DFT results

With r2SCANh, we obtain for K2PbO3 [Cmc21] a magnetic moment per atom of 0.00 μB per atom.
Calculations on ordered CdTe0.75S0.25 [Pmm2] with AMSET without the carriers' screening of phonons (r2SCAN's bands fitted to HSE06's, with spin-orbit coupling) yield a POP share of the total electron scattering rate at 600 K (pure crystal) of 96 %, a thermoelectric power factor (PF) anisotropy ratio, best/worst axis, with electron doping optimised for the best axis (AMSET, T = 600 K) of 1.1, a peak n-type thermoelectric power factor S²σ at 600 K along the most favorable axis, from AMSET of 4.1 μW/(cm K²), an electrical conductivity at an electron concentration of 10¹⁹ cm⁻³ and 600 K (AMSET) of 202 S/cm and an electron drift mobility μ computed using AMSET at a carrier density of 10¹⁹ cm⁻³ and 600 K of 126 cm²/Vs.
Calculations on Ta4CN [C2/m] with r2SCAN meta-GGA yield a mean atomic volume of 13.6 Å³/atom.
Calculations on the (411) surface of FeNi8 [I4/mmm] with r2SCAN meta-GGA yield a surface energy per unit area of 2.50 J/m2.
Calculations on MgGa2SnN4 [I-42m] with r2SCAN meta-GGA yield a maximum directional lattice thermal conductivity at room temperature from the Boltzmann transport equation with r2SCAN of 69.81 W/(m·K).
With r2SCAN meta-GGA, we obtain for ordered GaAl2O5 (100) [Pnnm] a surface energy per unit area of 1.00 J/m2.
With r2SCAN meta-GGA, we obtain for Ga4V2O9 [C2/m] a compression modulus of 180 GPa.
With r2SCAN+rVV10, without spin-orbit coupling, over all directions, we obtain for CsHgI3 [Pmma] an electron effective mass m* of 0.39 m0.